First-principles data

Task: estimate the DFT-PBEsol result for interstitial O at the (11-21)[1-100] symmetric tilt grain boundary in hcp Ti (36-site bicrystal (narrowest width 5.1 Å, GBs 13 Å apart) with one O per 0.25 nm² of GB, stretched normal to the GB plane at 0 K with the lateral cell vectors frozen) (remark: not checked against measurements; a lower structure of the boundary may exist; the cell's two boundaries interact; the boundary hardly binds this guest, so it's unlikely to reach this coverage; a rearranged structure's, as its atoms slid first; usually a few % past an instability).
Answer: ideal tensile strength σ_max (peak normal stress) 18.3 GPa